DFT results

Hg(C2H8N2)(OH)(H2O)⁺ (aq), distorted seesaw, singlet, ligand bound by 2 amine N; ligand, in any protonation state: ethylenediamine
functional: B3LYP-D4/C-PCM with no outer waters
shortest bond length from Hg to the ligand's amine N: 2.165 Å
longest bond length from Hg to the ligand's amine N: 2.531 Å
bond length from Hg to hydroxide: 2.040 Å
bond length from Hg to water: 2.769 Å